DFT results

the gas-phase reaction GeH2(AsH3) → GeH2 + AsH3 was studied in a collision-limit estimate on r2SCAN-D4//PBE0-D3(BJ) (remark: not checked against measurements), where its log10 of the upper limit to the high-pressure-limit rate constant (s⁻¹) at 200 °C equals 7.4, its log10 of the upper limit to the high-pressure-limit rate constant (s⁻¹) at 300 °C equals 8.9 and its log10 of the upper limit to the high-pressure-limit rate constant (s⁻¹) at 400 °C equals 10.0.
Within r2SCAN-D4/SMD//B3LYP-D4, the aqueous cleavage of the Si-Si bond of Si(OH)3-SiH3 (a cluster model of silicon) by acid hydrolysis with H3O⁺ (3 further explicit waters, etchant at 1 mol/L, associative path) (remark: this method missed its lab check; probably too high, as the hydronium must stay beside the bond) is found to have a free energy of the pre-reaction complex with respect to the isolated reactants at 25 °C of 22.2 kJ mol⁻¹, a ΔG‡(TS1) vs. separated reactants (Si–O formation + H transfer, 25 °C) of 79.7 kJ mol⁻¹, a free energy ΔG of the reaction intermediate referenced to infinitely separated reactants (adduct, 25 °C) of 75.0 kJ mol⁻¹, a ΔG‡ of TS2 for Si–Si scission with 3 H transfers at 25 °C, measured from the separated reactants of 135.2 kJ mol⁻¹ and a relative Gibbs energy of the post-reaction complex (25 °C, separated reactants as zero) of -68.4 kJ mol⁻¹.
Within B3LYP-D4/C-PCM, the second transition state in the aqueous cleavage of the Ge-Si bond of Ge(SiH3)F2-SiH3 (a cluster model of SiGe) by F⁻ (3 further explicit waters, etchant at 1 mol/L, associative path; at this point: Ge-O forms) is found to have a length of the Ge–Si bond to the leaving group of 2.424 angstrom, an abs(ν_imag) of 49 1/cm, a forming Ge–O bond distance of 2.711 angstrom and an angle between the forming bond and the leaving-group bond of 79 °.
Within B2GP-PLYP-D3(BJ)//ωB97X-D3(BJ), the dissociative (e,2e) reaction of gas-phase WFCl2 leading to neutral WFCl and the Cl⁺ ion (remark: not checked against measurements; includes a large, rough spin-orbit shift; a ground state's spin is unsure) is found to have a 0 K thermochemical threshold energy of 17.08 eV.
the gas-phase dissociative electron attachment e⁻ + TeMe(SiH3) → Te(SiH3) + CH3⁻ was studied in ωB97M-V//ωB97X-D3(BJ) (remark: not checked against measurements), where its 0 K thermochemical threshold energy equals 2.12 eV.
Within HSE06 ΔSCF on r2SCAN+rVV10 geometries, a C atom (in C2H6GaO; bonded to 2 H, C and Ga) of the adsorbed product of the step O-GaEt2* + H2O → O-GaEt(OH)* + C2H6 (earlier: GaEt3 binds at O-H and loses Et as C2H6) on OH-terminated α-cristobalite SiO2(101) bearing 4.9 single Si–OH groups per square nanometer (coverage 0.61 per nm²) (remark: not checked against measurements; the product may have lower forms) is found to have a core-level C 1s binding-energy shift (relative to C bonded to 2 H, C and Ga in gaseous GaEt3) of 0.51 eV.
the gas-phase dissociative electron attachment e⁻ + PCl2(SH) → PCl(SH)⁻ + Cl was studied in CCSD(T)//ωB97X-D3(BJ) (remark: not checked against measurements), where its 0 K thermochemical threshold energy equals 1.43 eV.
an isolated Sb⁰–Sb⁰ atom pair (lowest electronic state found, head-on collision, by centre-of-mass energy) was studied in scalar-relativistic ωB97M-V (remark: not checked against measurements), where its minimum internuclear distance at a collision energy of 1000 eV equals 0.737 angstrom and its minimum internuclear distance at a collision energy of 3000 eV equals 0.531 angstrom.
Within PBE0-D3(BJ)/SMD//B3LYP-D4, the aqueous cleavage of the Si-Cl bond of SiCl3-Cl by acid hydrolysis with H3O⁺ (3 further explicit waters, etchant at 1 mol/L, associative path) (remark: this method missed its lab check; probably too high, as the hydronium must stay beside the bond) is found to have a Gibbs free energy barrier at 25 °C (largest rise from the reactants or any preceding minimum) of 82.6 kJ mol⁻¹ and a log10 of the Eyring rate constant per bond (s⁻¹) at 25 °C and 1 M etchant of -1.7.
Within transition-state theory on rev-vdW-DF2//r2SCAN+rVV10, the reaction Hf(NMe2)4 → C8H23HfN4* + H* (by C-H scission; Hf(NMe2)4 = tetrakis(dimethylamido)hafnium) at a full inhibitor layer of 1,3-dimethylimidazol-2-ylidene (bound by IMe → C5H7N2* + ½ H2; 3.4 per nm²) on bare Cu(111) (1.48 nm² cell, gas at 10 Pa) (remark: not checked against measurements; a product has no bond to the surface, and might desorb; assumes that the H is carried off; its electronic state is in doubt; the inhibitors move aside, over an unknown barrier; with estimated vibrations) is found to have a log10 of net reaction events per site per second at 150 °C, disregarding competing reactions of -22.7, a log10 of net reaction events per site per second at 250 °C, disregarding competing reactions of -19.4 and a log10 of net reaction events per site per second at 350 °C, disregarding competing reactions of -17.1.
Within r2SCAN, V_O–H complex with a single H in a-InGaZnO4 (quenched at 270 K/ps) (charge +1, with H bonded to Ga at 1.63 Å, In at 2.29 Å, In at 2.34 Å, and 2.64 Å from the nearest O) (remark: a learned potential made the glass; this method's wavenumbers just missed their lab check) is found to have an ω_max of H (harmonic) of 1572 1/cm and a net Bader charge of H of -0.48 e.
Within HSE06 + Boltzmann transport with a constant mean free path, orthorhombic zirconium diphosphide (ZrP2) in Pnma, no. 62 (r2SCAN structure, axes b < a < c) (remark: the same calculation in r2SCAN missed its lab check; the mean Hall coefficient's sign depends on the scattering that is assumed; so anisotropic that a polycrystal's value can lie far from the mean) is found to have an ordinary low-field Hall coefficient R_H for B ∥ a at 295 K (negative for electrons) of 31.4 ×10⁻¹⁰ m³/C, an ordinary low-field Hall coefficient R_H for B ∥ b at 295 K (negative for electrons) of -38.0 ×10⁻¹⁰ m³/C, a weak-field ordinary Hall constant at 295 K for a c-axis field (positive if hole-like) of 3.61 ×10⁻¹⁰ m³/C and a direction-averaged initial slope dρ_H/dB of the ordinary Hall resistivity at 295 K (negative if electron-like) of -0.981 ×10⁻¹⁰ m³/C.
amorphous indium gallium zinc oxide (In:Ga:Zn = 4:1:1 in atomic ratio) with interstitial hydrogen (174-atom sample no. 4) was studied in HSE06 (relaxed in HSE06) + transition-state theory with r2SCAN prefactors (remark: a learned potential made the glass; the activation energy is too high, to judge by measurements), where its activation energy of the defect's diffusivity at charge +1, 100 to 400 °C equals 1.41 eV and its log10 of the Arrhenius prefactor of the diffusivity in cm²/s for charge +1 between 100 and 400 °C equals -0.3.
Within r2SCAN, a freestanding [100]-oriented nanowire, 0.8 nm in diameter, of tetragonal moly disilicide (MoSi2) in I4/mmm, no. 139 (12 atoms per repeat, as Mo4Si8) (remark: not checked against measurements) is found to have an energy per atom relative to the bulk crystal at 0 K of 1.114 eV/atom and a surface excess energy based on nominal area at 0 K of 2.66 J m⁻².
A Zn atom (neighbours O at 1.89, 1.93 and 1.97 Å; nearest metal Zn at 2.81 Å; 2.72 Å from the defect) at an O vacancy (charge +2; the missing O was bonded to 1 In and 3 Zn; nearest metals Zn at 2.0 Å, Zn at 2.2 Å, In at 2.4 Å, Zn at 2.7 Å and Zn at 3.3 Å) in amorphous InZnO_x (In/Zn = 1/2) was studied in HSE06 on r2SCAN geometries (remark: such values missed their lab check; a learned potential made the glass; includes a lasting rearrangement of the glass), where its C_Q(⁶⁷Zn) equals 48.7 MHz and its η_Q equals 0.56.
the gas-phase dissociative ionization e⁻ + WF4 → WF3⁺ + F + 2 e⁻ was studied in B2GP-PLYP-D3(BJ)//ωB97X-D3(BJ) (remark: not checked against measurements; a ground state's spin is unsure), where its 0 K thermochemical threshold energy equals 13.90 eV.
interstitial H in a stack of monoclinic HfO2(010) between Mo(110) electrodes (3.2 Å inside the electrode from interface 1, 9.4×10¹³ per cm²) was studied in r2SCAN (remark: one site in one model), where its H–Mo bond length, the shortest bond of the H atom equals 1.85 angstrom and its Bader charge of the H atom equals -0.55 e.
A surface Ru atom (bonded to 6 Al and 4 Ru, and to N of the adsorbate; 0.1 Å above the adsorbate-free surface's top heavy atom) beside intact adsorbed aniline on RuAl(110) (clean surface) (coverage 1.00 per nm²) was studied in RPBE ΔSCF on r2SCAN+rVV10 geometries (remark: its lab check passed, but had no case like this; its calibration, in a metal, may not carry over), where its Ru 3d5/2 core-level binding energy relative to E_F (calibrated against one experimental peak) equals 278.82 eV.
Within r2SCAN+rVV10//rev-vdW-DF2, Ni(acac)2 adsorbed on Ni/Si-terminated NiSi(111) (acac: acetylacetonate) (remark: the same calculation in rev-vdW-DF2 missed its lab check on binding energies; an adsorbed state has a lower form, perhaps behind a barrier) is found to have a harmonic ΔG_ads at 200 °C, 10 Pa of -1.30 eV, a harmonic ΔG_ads at 300 °C, 10 Pa of -0.97 eV and a harmonic ΔG_ads at 400 °C, 10 Pa of -0.65 eV.
Within B3LYP-D4/C-PCM with no outer waters, [Al(C6H4O2)2(H2O)2]⁻ dissolved in water (octahedral, singlet, ligand bound by 4 phenolic O; ligand, in any protonation state: catecholate) is found to have an oxygen–hydrogen bond length for the most positive hydrogen of 0.971 angstrom, a zero-point vibrational energy of 590.8 kJ mol⁻¹ and a co-ordination number of the aluminum centre of 6.
solid Cu4(hmds)2(C7H16N3)2 (C7H16N3 has SMILES CCN(CC)C(=[N-])N(C)C) (molecular crystal, space group Pc, 2 formula units per primitive cell) was studied in rev-vdW-DF2 (remark: this method missed its lab check on differences between like compounds; this functional's sublimation energies depend on the pseudopotentials), where its sublimation energy at 0 K without ZPE equals 191.0 kJ mol⁻¹, its sublimation enthalpy at 298 K from the static energy with a −2RT correction equals 186.1 kJ mol⁻¹, its intermolecular cohesive energy (molecules fixed in their crystal conformation) equals 208.7 kJ mol⁻¹ and its negative of the monomer deformation energy in the crystal (−E_def) equals -17.7 kJ mol⁻¹.
Interstitial B in 4H-SiC in P63mc was studied in r2SCAN with HSE06 band edges (remark: a lower state may be missing), where its ZPL position for electron capture by a center of charge +2 equals 1.58 eV, its Franck-Condon shift d_FC for capture of an electron by a center of charge +2 equals 0.50 eV, its average vibrational quantum for electron capture by a centre of charge +2 equals 70 meV, its lower-bound Huang-Rhys factor for capture of an electron by the defect with charge +2 equals 7.1, its classical barrier height E_b for radiationless electron capture at defect charge +2 equals 0.60 eV and its emission linewidth at 300 K for electron capture by the +2 charge state equals 0.47 eV.
Within HSE06, an interstitial H2 molecule in amorphous In-Zn oxide (In:Zn = 1:1) (mean over sites beside voids, Fermi level at the conduction band minimum, against H2 gas) (remark: a learned potential made the glass; not checked against measurements) is found to have a formation energy of molecular H2 (q = 0) of 0.29 eV.
gaseous MnBr(CO) (name: bromo(carbonyl)manganese) was studied in binary-encounter-Bethe (BEB) theory on Hartree-Fock orbitals with an ωB97M-V threshold (remark: not checked against measurements; Hartree-Fock's electronic state may differ from DFT's), where its electron-impact TICS at 50 eV equals 9.23 Å², its electron-impact TICS at 70 eV equals 9.71 Å², its electron-impact TICS at 100 eV equals 9.49 Å², its electron-impact TICS at 200 eV equals 7.73 Å², its electron-impact TICS at 500 eV equals 4.71 Å² and its electron-impact TICS at 1000 eV equals 2.91 Å².
one adsorbed H atom on an Ru(0001) substrate was studied in PBEsol (remark: not checked against measurements), where its adatom binding energy relative to the free atom (negative = bound) equals -3.140 eV.
Within LAK, hexagonal CaZnSi in P63/mmc, no. 194 (r2SCAN structure) is found to have a Sharvin conductance per unit area through the (0001) plane of 0.0468 ×10¹⁵ S/m², a Sharvin conductance per unit area through the (10-10) plane of 0.0525 ×10¹⁵ S/m², a Sharvin conductance per unit area through the (11-20) plane of 0.0526 ×10¹⁵ S/m² and a Sharvin conductance per unit area through the (10-11) plane of 0.0521 ×10¹⁵ S/m².
gaseous CF2BrI (name: bromodifluoroiodomethane) was studied in r2SCAN-D4//ωB97X-D3(BJ), where its adiabatic IP equals 9.68 eV.
Within r2SCAN+rVV10, HfO2:Gd (Pca2₁, 6.25% cation-site substitution, 1.56% of O sites vacant for charge balance) ((111) film at -2% biaxial strain, one quasi-random Hf30Gd2O63 cell) (remark: not checked against measurements) is found to have a lattice parameter a of 5.201 angstrom, a b of 5.002 angstrom and a unit-cell parameter c of 5.054 angstrom.
Within optB88-vdW//rev-vdW-DF2, the surface reaction SiI3CH2CHCH2_ads → SiI2CH2CHCH2_ads + I_ads on CoSi(100), Co/Si termination (remark: not checked against measurements; a pose with a barely broken bond is lower) is found to have a ΔE_r (each adsorbed species calculated separately) of -1.46 eV.
the gas-phase dissociation GaMe(SH) → GaMe + SH was studied in ωB97M-V//ωB97X-D3(BJ) (remark: not checked against measurements), where its dissociation energy at 0 K equals 1.98 eV.
a free-standing (111) slab of polar orthorhombic (Pca21) HfO2 with 5 cation layers (polar axis c, with 1 × (Cl⁻ added on the positive face and H⁺ added on the negative face) per 45 Å² cell) was studied in r2SCAN on r2SCAN+rVV10 geometries (remark: not checked against measurements; sensitive to the arrangement of H), where its vacuum level of the positively polarized surface relative to the negatively polarized surface equals 1.42 eV.
Within LAK on r2SCAN geometries, a Ga atom (neighbours O at 1.81, 1.85, 1.91 and 1.98 Å; nearest metal Zn at 2.95 Å; 2.09 Å from the defect) at an O vacancy (charge +1; the missing O was bonded to 2 Ga and 1 Zn; nearest metals Ga at 1.8 Å, Ga at 2.1 Å, Zn at 2.4 Å, Ga at 2.8 Å and Ga at 3.2 Å) in amorphous GaZnO_x (Ga/Zn = 5/1) (remark: not checked against measurements; a learned potential made the glass; the isotropic part lacks core polarization; this form is never the stable one in HSE06) is found to have a ⁶⁹Ga Fermi-contact hyperfine constant of 141 MHz, a smallest-magnitude principal value of the ⁶⁹Ga hyperfine tensor of 135 MHz, a ⁶⁹Ga hyperfine principal value (intermediate in magnitude) of 136 MHz and a principal value of A(⁶⁹Ga) with the largest magnitude of 153 MHz.